{"formula": "(112) HfTaAs surface", "sg": "Pnma", "xc": "r2SCAN meta-GGA", "surface energy γ [J m⁻²]": 1.94}
{"formula": "(11-20) Mg4CdSe5 surface", "sg": "P3m1", "xc": "r2SCAN+rVV10", "surface energy γ [J m⁻²]": 0.57}
{"formula": "(110) Cd3BeSe4 surface", "sg": "P-43m", "xc": "r2SCAN+rVV10", "surface energy γ [J m⁻²]": 0.49}
{"formula": "(001) MgIrBr6 surface", "sg": "C2", "xc": "r2SCAN meta-GGA", "surface energy γ [J m⁻²]": 0.03}